First-principles data

[r²SCAN+rVV10] potassium lithium lanthanum telluride (KLiLaTe₄) [P4/nmm, No. 129]: K 3p electron count per atom (filled states) = 6.0, normalized first moment of the occupied K 3p projected density of states about E_F = -13.62 eV, La 5d electron count per atom (filled states) = 2.0, La 4f electron count per atom (filled states) = 0.2, normalized first moment of the occupied La 4f projected density of states about E_F = -1.69 eV, Te 5s electron count per atom (filled states) = 1.8
[r2SCAN] Au2GeP2 [C2/m]: E_f = -0.1 eV per atom
[r2SCAN] intermetallic ZrVFe [Amm2, No. 38]: V–V nearest-neighbor distance = 2.51 Å, NN V–Fe separation = 2.52 Å, NN Zr–Fe separation = 2.95 Å
[r2SCAN] intermetallic Na₃Li₄Sn₂ [P-3m1, No. 164]: bulk resistivity times mean free path along the axis where the product is largest = 165 ×10⁻¹⁶ Ω m²
[r²SCAN shifted to the HSE06 gap+SOC] Au₂SrSiTe₄ [I222, No. 23]: refractive index for 589 nm light polarised parallel to the a-axis = 4.16, refractive index along the b axis at 589 nm = 3.34, real part of the refractive index for E ∥ c at 589 nm = 3.72
[r2SCAN] EuB6 [Pm-3m]: elastic shear modulus = 116 GPa, modulus of elasticity = 279 GPa, Poisson's ratio ν = 0.20, D_calc = 5.03 g/cm3, bulk modulus (K) = 157 GPa, universal anisotropy index A^U = 1.7 [observed: density 4.91 g/cm³ (cubic, 298 K), bulk modulus 157 GPa (single crystal, 298 K, X-ray compression)]
[r²SCAN+rVV10] KSbP₂Se₆ [P2₁, No. 4]: K 3p electron count per atom (filled states) = 6.0, potassium 3p band centre (filled states only, valence band top at zero) = -12.91 eV, Sb 5s electron count per atom (filled states) = 1.9, antimony 5s band centre (filled states only, valence band top at zero) = -8.06 eV, Sb 5p electron count per atom (filled states) = 2.4, P 3p electron count per atom (filled states) = 3.0
[r2SCAN] CuGd₃GeS₇ [P6₃, No. 173]: NN Ge–S separation = 2.18 Å, NN Cu–S separation = 2.23 Å, NN Gd–S separation = 2.77 Å
[r2SCAN] intermetallic YNi₂Sn [P6₃/mmc, No. 194]: density of states at the Fermi level = 0.55 per eV per atom
[r²SCAN+rVV10] Eu₄OI₆ [P6₃mc, No. 186]: 11 component of the elastic stiffness tensor in Voigt notation = 51.2 GPa, 12 component of the elastic stiffness tensor in Voigt notation = 22.9 GPa, 13 component of the elastic stiffness tensor in Voigt notation = 19.7 GPa, 33 component of the elastic stiffness tensor in Voigt notation = 50.1 GPa, 44 component of the elastic stiffness tensor in Voigt notation = 12.9 GPa
[r2SCAN] Mg3Rh3Bi [R-3m]: ε_2 at 0.5 eV excluding the intraband (Drude) term = 34, ε_2 at 0.75 eV excluding the intraband (Drude) term = 31, ε_2 at 1 eV excluding the intraband (Drude) term = 35, ε_2 at 1.25 eV excluding the intraband (Drude) term = 34, ε_2 at 1.5 eV excluding the intraband (Drude) term = 24, ε_2 at 2 eV excluding the intraband (Drude) term = 20
[r2SCAN] zinc titanium nitride (ZnTiN₂) [P3m1, No. 156]: electron effective mass m* = 2.00 m_e
[HSE06] C₉H₇IN₂O [P-1, No. 2]: calculated energy gap = 3.7 eV
[r2SCAN] intermetallic YPdCuSn₂ [I-4m2, No. 119]: NN Cu–Sn separation = 2.60 Å, NN Pd–Sn separation = 2.60 Å, NN Y–Sn separation = 3.37 Å
[r2SCAN] intermetallic Ba₄Mg₃Zn [P4/mmm, No. 123]: Ba 5p electron count per atom (filled states) = 6.0, normalized first moment of the occupied Ba 5p projected density of states about E_F = -14.21 eV, Zn 3d electron count per atom (filled states) = 10, normalized first moment of the occupied Zn 3d projected density of states about E_F = -7.15 eV
[r2SCAN] strontium magnesium tantalum oxide (Sr₂MgTaO₆) [Fm-3m, No. 225]: Ta 5d electron count per atom (filled states) = 2.4, normalized first moment of the occupied Ta 5d projected density of states about E_F = -3.42 eV, O 2p electron count per atom (filled states) = 5.1, normalized first moment of the occupied O 2p projected density of states about E_F = -1.89 eV